With PBEsol on r2SCAN geometries, we obtain for Ga at an Zr site in a-Zr<sub>41</sub>Si<sub>11</sub>N<sub>48</sub> (site-averaged) (remark: not checked against measurements; a learned potential made the glass; sites were chosen for an easy hop of the host's atom) a vacancy-mediated migration barrier into an adjacent Zr vacancy of 0.71 eV.